Computed values

| formula | space group | system | functional | remark | result |
|---|---|---|---|---|---|
| gaseous CoH(CO)4 | - | name: tetracarbonylhydridocobalt | PBE0-D3(BJ)//ωB97X-D3(BJ) | not checked against measurements | anion VDE (rearranged anion structure) 2.43 eV |
| gas-phase reaction ZrF2(OH)2 → ZrF(OH)2 + F | - | - | a collision-limit estimate on CCSD(T)//PBE0-D3(BJ) | not checked against measurements | maximum possible log10 k∞ at 200 °C, k∞ in s⁻¹ -54.5; maximum possible log10 k∞ at 300 °C, k∞ in s⁻¹ -42.1; maximum possible log10 k∞ at 400 °C, k∞ in s⁻¹ -33.4 |
| gas-phase reaction WOCl4(SMe2) → WOCl4 + Me2S | - | - | ωB97M-V//PBE0-D3(BJ) | this method missed its lab check | bond dissociation enthalpy (BDE) at 298 K 70.7 kJ/mol; Gibbs energy change on reaction at 298 K and 1 bar 23 kJ/mol; Gibbs energy change on reaction at 500 K and 1 bar -11 kJ/mol; Gibbs energy change on reaction at 700 K and 1 bar -43 kJ/mol |
| gaseous FeCpH(CO) | - | name: carbonyl(cyclopentadienyl)hydridoiron | ωB97M-V//ωB97X-D3(BJ) | the singlet is spin-contaminated, so the true gap may differ much | triplet-to-singlet electronic energy change 0.40 eV |
| amorphous oxide of Ga and Zn in the atomic ratio 5:1 | - | O atom (bonded to 3 Ga at 1.84 to 1.93 Å) (the lower in coupling of 2 such), quenched sample no. 2, free of defects | HSE06 on r2SCAN geometries | such values missed their lab check; a learned potential made the glass | ¹⁷O quadrupolar coupling constant C_Q 5.28 MHz |
| δ-ZnCl2 cut to expose its (100) plane | - | reaction Zn(NMe2)* + Cl* → Zn vacancy + ZnCl(NMe2)(g) at a top Zn atom (originally bonded to 4 Cl), simulation cell with a 1.82 nm² cross-section parallel to the surface | RPBE//r2SCAN+rVV10 | not checked against measurements | energy cost of releasing the etch product from the surface into the gas phase 1.43 eV |
| Gd,Sc-codoped polar orthorhombic (Pca2_1) ZrO2 with Gd on 6.25% and Sc on 6.25% of the cation sites and compensating vacancies on 3.12% of the O sites | - | relaxed lattice parameters and positions (zero stress), one Zr28Gd2Sc2O62 SQS, no configurational averaging | r2SCAN+rVV10 | not checked against measurements; a more distorted form of the stress-free polar phase is lower | a-axis lattice parameter 5.269 Å; b lattice parameter 5.078 Å; lattice constant c 5.127 Å |
| aqueous [Zn(H2PO2)(H2O)5]⁺ | - | octahedral, singlet, ligand bound by 1 O; ligand, in any protonation state: hypophosphite | B3LYP-D4/C-PCM with no outer waters | - | d(Zn–O_ligand) 2.039 Å; r_min(Zn–O_water) 2.132 Å; maximum Zn–O(water) bond length 2.163 Å |
| third transition state (TS3) in the mechanism by which H3PO4 breaks the Ga–As bond of Ga(OH)2(H2O)-AsH2 (a cluster representing GaAs) in water | - | 6 further explicit waters, etchant at 1 mol/L, a path on which the metal first binds the new group; at this point: Ga-As breaks | ωB97M-V/SMD//B3LYP-D4 | the vibrations don't confirm a saddle | Ga(central)–As(leaving) Wiberg index 0.21; net atomic charge of the gallium centre from intrinsic atomic orbitals 1.31 e; IAO partial charge of the leaving arsenic atom 0.19 e |
| W in place of one Ta atom 2.2 Å below the Ta(110) surface | - | - | BEEF-vdW on rescaled rev-vdW-DF2 geometries | the same calculation in rev-vdW-DF2 missed its lab check on pure metals | substitution energy E_sub (W on the Ta site, elemental solid reference states) -0.14 eV; energy change on moving the impurity to this site from an equivalent site 4.6 Å below the surface 0.06 eV |
| TeO⁻ → O⁻ + Te (gas phase) | - | - | ωB97M-V//ωB97X-D3(BJ) | not checked against measurements | ΔE of dissociation at 0 K 3.84 eV |
| W | Im-3m | Cd_W | PBEsol + defect scattering theory | spin-orbit coupling would change it | specific residual resistivity (dilute limit) 7.68 μΩ cm per at.% |
| Si-I | - | N_i-N_i, charge 0, C2h symmetry, atom: the other of the defect's two N, with 3 Si as neighbours | r2SCAN | - | largest eigenvalue of the on-site force-constant matrix (all other atoms held fixed) 47.4 eV/Å²; on-site force constant along the intermediate principal axis (all other atoms fixed) 22.1 eV/Å²; minimum principal value of the onsite force-constant tensor Φii (all other atoms clamped) 4.42 eV/Å² |
| a (110) superlattice of perovskite SrTiO3 and SrZrO3 | - | 1 and 1 cation planes in turn, stress-free, space group P21, pseudocubic axes a ≤ b | LDA | not checked against measurements; omits the quantum motion that keeps real SrTiO3 non-polar | site-averaged Ti polar displacement δa 0.000 Å; site-averaged Ti polar displacement δb 0.000 Å; avg. Ti polar shift ∥ c 0.185 Å |
| CCHCH2CCCHCHC* fragmentation step giving CCH2CHC* + CCHCHC* on an Ir(111) slab | - | - | harmonic transition-state theory on rev-vdW-DF2 | this method missed its lab check on barriers | log10(k1/s⁻¹), forward step, T = 200 °C -2.2; log10(k1/s⁻¹), forward step, T = 300 °C 0.5; log10(k1/s⁻¹), forward step, T = 400 °C 2.4; log10 of the backward rate constant in site⁻¹ s⁻¹ at 300 °C and unit coverages -0.3 |
| anatase TiO2 | - | Mg_Ti, charge 0, atom: O with 1 O at 1.51 Å and 2 Ti at 1.96 to 2.03 Å, 2.5 Å from the defect | PBEsol ΔSCF on r2SCAN geometries | such values missed their lab check; metastable, as the same atoms form a lower defect; less sure, as charge may have moved towards the hole | O 1s XPS chemical shift relative to the defect-free host 2.35 eV |
| transition state in the aqueous cleavage of the Ge-H bond of Ge(SiH3)3-H (a cluster model of SiGe) by HF2⁻ | - | 3 further explicit waters, etchant at 1 mol/L, direct path with no adduct; at this point: Ge-F forms, Ge-H breaks and H transfer | B3LYP-D4/C-PCM | - | d(Ge–H) for the bond to the leaving group 1.953 Å; imaginary frequency magnitude 435 cm^-1; forming Ge–F bond distance 2.014 Å; angle between the forming bond and the leaving-group bond 177 degrees |
| initially bare Pt(110), after adsorbing 18.4 Cl per nm² | - | reaction HCl(g) → Cl(surface) + 1/2 H2(g), 0.87 nm² cell | RPBE//r2SCAN+rVV10 | r2SCAN+rVV10 missed its lab check; a rebuilt layer, which a real surface needn't reach; its electronic state is in doubt; r2SCAN+rVV10's magnetism here may be an artefact | average ΔE of reaction over the coverage range from zero to the present coverage 0.16 eV |
| amorphous oxide of Ga and Zn in the atomic ratio 1:1 | - | O atom (bonded to 1 Ga and 2 Zn; 3.38 Å from the defect) at an O vacancy holding one H (charge -1; as H on metal; the missing O was bonded to 2 Ga and 1 Zn; nearest metals Ga at 1.9 Å, Zn at 1.9 Å, Ga at 2.4 Å, Zn at 3.2 Å and Ga at 3.3 Å) | r2SCAN | not checked against measurements; a learned potential made the glass; metals trap two of the electrons, and in HSE06 such forms are almost never as stable as charge +1; without the cell's charged background, about 0.2 eV higher per unit of positive charge; with the core hole its sign may differ | ΔEB(O 1s, initial state) with respect to the pristine-film O average -0.22 eV; ΔEB(O 1s, initial state) with respect to the same site in the defect-free cell 0.05 eV |
| non-crystalline Al2O3 layer over a non-crystalline SiO2 underlayer | - | O vacancy (charge +2; 5.9 Å into the amorphous SiO2 from the interface; nearest its centre are O at 2.4 Å, Si at 2.5 Å and Si at 2.6 Å) in a stack | PBEsol on HSE06 geometries | atoms' shifts narrowly missed their lab check; one small model of the interface | defect-induced O 1s BE shift in the initial-state approximation (one atom, 2.4 Å from the defect center) 3.32 eV; defect-induced Si 2p BE shift in the initial-state approximation (one atom, 2.5 Å from the defect center) 2.97 eV; defect-induced Si 2p BE shift in the initial-state approximation (one atom, 2.6 Å from the defect center) 2.98 eV; defect-induced O 1s BE shift in the initial-state approximation (one atom, 2.7 Å from the defect center) 3.15 eV; defect-induced O 1s XPS binding energy shift in the initial-state approximation, averaged over 2 atoms located 2.8 Å from the center of the defect 3.08 eV; defect-induced O 1s BE shift in the initial-state approximation (one atom, 3.2 Å from the defect center) 1.37 eV |
| amorphous phase of InGaZnO4 (3 K/ps quench) | - | O atom (bonded to 1 In, 1 Ga and 2 Zn at 1.86 to 2.51 Å), quenched sample no. 2, free of defects | HSE06 on r2SCAN geometries | such values missed their lab check; a learned potential made the glass | ¹⁷O quadrupolar coupling constant C_Q -2.07 MHz |
| a-Al2O3 with a surface OH coverage of 7.2 per nm² | - | reaction C2H3O2* + H* → AcOH at a full inhibitor layer of acetic acid (bound by AcOH + OH* → C2H3O2* + H2O; 5.4 per nm²), cell footprint 1.11 nm² | transition-state theory on r2SCAN+rVV10 | this method missed its lab check on layers' densities and losses; an unconfirmed saddle; one patch of a glass that a learned potential made; the slab has a lower form; with estimated vibrations | Arrhenius activation energy in the forward direction at 250 °C 1.80 eV; log10 of the forward Arrhenius prefactor in s⁻¹ at 250 °C 13.5; log10 of the forward reaction rate constant in s⁻¹, T = 250 °C -3.9; log10 of the backward rate constant (s⁻¹) at 250 °C 8.9 |
| bixbyite Y2O3 | - | Si_Y-O_i, charge +1, on the Y site with 6 O at 2.25 to 2.33 Å, atom: Y with 7 O at 2.23 to 2.62 Å, 2.6 Å from the defect | PBEsol ΔSCF on r2SCAN geometries | such values missed their lab check, which had only other elements | Y 3d core-level shift relative to the same site in the perfect crystal 0.35 eV; Y 3d core-level shift with respect to the site-averaged pristine bulk value 0.32 eV |
| β-NbPt3 | - | relaxed using the r2SCAN functional, a the shortest axis and c the longest | r2SCAN+SOC + Boltzmann transport with a constant mean free path | the same calculation in r2SCAN missed its lab check; the mean Hall coefficient's sign depends on the scattering that is assumed; so anisotropic that a polycrystal's value can lie far from the mean | orientationally averaged weak-field ordinary Hall coefficient at 295 K -4.57 ×10⁻¹⁰ m³/C |
| O substituting for one Si atom at a depth of 5.4 Å in Sc-terminated ScSi(010) | - | axes c < a < b, O relaxes off the site | rev-vdW-DF2 | - | height h of O above the top atoms of the bare surface -4.48 Å; off-site displacement of O 1.13 Å; O–Sc nearest-neighbour distance 1.98 Å; q_Bader(O) -1.34 e; largest shift in a host atom's position 0.19 Å |
| the gas-phase ion-pair formation e⁻ + TiOCl → TiO⁺ + Cl⁻ + e⁻ | - | - | CCSD(T)//ωB97X-D3(BJ) | not checked against measurements; some of this molecule's thresholds have a large triples correction | thermodynamic threshold (T = 0 K) 7.96 eV |
| the reaction Ni(acac)2(g) + 5 AlH3(N(CH3)3)(g) → NiAl3(s) + 2 AlH2(acac)(g) + 5 N(CH3)3(g) + 11/2 H2(g) | - | acac: acetylacetonate | r2SCAN+rVV10//rev-vdW-DF2 | this method missed its lab check, putting depositions too far uphill | ΔE_elec of reaction -4.03 eV; reaction Gibbs energy at 200 °C with all gaseous species at partial pressures of 1 bar -8.24 eV; reaction Gibbs energy at 300 °C with all gaseous species at partial pressures of 1 bar -9.05 eV; reaction Gibbs energy at 400 °C with all gaseous species at partial pressures of 1 bar -9.86 eV |
| sublimation Ti2(OiPr)4Cl4(s) → Ti2(OiPr)4Cl4(g) | - | molecular crystal in the P21/c structure, primitive cell of 2 formula units | PBE0-D4//rev-vdW-DF2 | the same calculation in rev-vdW-DF2 missed its lab check on differences between like compounds | static-lattice sublimation energy 117.6 kJ/mol; solid-to-gas enthalpy change at 298 K 113.6 kJ/mol; D4 dispersion contribution to the static sublimation energy 123.4 kJ/mol |
| amorphous phase of In-Ga-Zn-O with 1:2:1 cation stoichiometry | - | O atom (neighbours Ga at 2.00 Å (which has 5 O), Zn at 2.10 Å (5 O), In at 2.11 Å (5 O), In at 2.12 Å (5 O)), quenched sample no. 2, free of defects, convolved with a 1 eV broadening function, energies calibrated on the observed peak of ZnO | r2SCAN with a full core hole | such values missed their lab check; a learned potential made the glass | onset energy of the oxygen K-edge NEXAFS spectrum at the 0.25 Mb level 531.65 eV; O K-edge XAS centroid (528–548 eV) 538.81 eV; oxygen K-edge absorption peak energy (1st of 4 peaks) 535.0 eV; absorption peak position E_peak at the O K edge (peak 2 of 4) 537.1 eV; hν at O K-edge XAS peak 3 of 4 540.5 eV; location of the 4th of 4 maxima in the O K-edge absorption cross-section 544.4 eV |
| a-SiO2 with a surface OH coverage of 4.1 per nm² | - | reaction Ru(tmm)(CO)3 → Ru(tmm)(CO)2* + CO (Ru(tmm)(CO)3 = tricarbonyl(trimethylenemethane)ruthenium) at a full inhibitor layer of acetic acid (bound by AcOH + OH* → C2H3O2* + H2O; 3.4 per nm²), less one molecule per cell,, cell footprint 1.45 nm² | r2SCAN+rVV10 | one patch of a glass that a learned potential made; the slab has a lower form | TS bond length of the reacting Ru–O pair 3.43 Å; TS bond length of the reacting Ru–C pair 2.95 Å |
| unsupported 3-cation-layer (111) slab cleaved from ferroelectric o-ZrO2 (Pca21) | - | spontaneous polarization along c, positive termination gains 1 F⁻ and negative termination has 1 O swapped for F, both per 46 Å² | r2SCAN+rVV10 | not checked against measurements | average bond length in cation layer 1 from the positive polar surface 2.129 Å; average bond length in cation layer 2 from the positive polar surface 2.146 Å; average bond length in cation layer 3 from the positive polar surface 2.122 Å |
| amorphous In-Zn oxide (In:Zn = 2:1) | - | In atom (with a share of the trapped electrons; neighbours O at 2.21, 2.21, 2.26, 2.30 and 2.37 Å; nearest metal In at 3.22 Å; 1.79 Å from the defect) at an O vacancy (charge 0; the missing O was bonded to 3 In; nearest metals In at 1.7 Å, In at 1.8 Å, In at 2.8 Å, In at 3.3 Å and In at 3.7 Å) | LAK ΔSCF on r2SCAN geometries | not checked against measurements; a learned potential made the glass | In 3d BE shift vs. mean In BE of the defect-free film 0.02 eV |